Crystal	Space group	Case	Functional	Remark	Result
KAuBr6	P-1	-	M06-SX	-	calculated widest gap near the Fermi level 2.670 eV; calculated gap between filled and empty levels 2.670 eV
Ta3MoS7Se	R3m, no. 160	neutral antisite molybdenum on the tantalum sublattice (Mo_Ta) (site 2 of 3), 36-atom cell, μ_i = μ_i(pure element)	LDA	doubtful: it includes the strain energy of another functional's geometry	formation energy 0.57 eV
Pd7Cu4Ga	P-3m1, no. 164	(10-10) slab, 11.0-Å-thick slab	HSE06	-	calculated band gap 0.00 eV
lithium cadmium borate (LiCdBO3)	P-1, no. 2	-	HSE06	-	calculated smallest direct gap 4.299 eV